compound  symmetry  system  functional  remark  isotropic component of the ¹⁷⁷Hf hyperfine tensor [MHz]  ¹⁷⁷Hf anisotropic hyperfine parameter b (A∥ = a + 2b) [MHz]
monoclinic HfO2  P2_1/c  S–W complex (S_O–W_Hf), charge 0, spin 1, on the O site with 3 Hf at a mean 2.08 Å, about C1 symmetry, nucleus: Hf with 7 O at 2.04 to 2.25 Å, 3.34 Å from the atom with the most spin  PBEsol on HSE06 geometries  hardly checked against measurements for such a metal; the isotropic part lacks core polarization  11.0  -0.28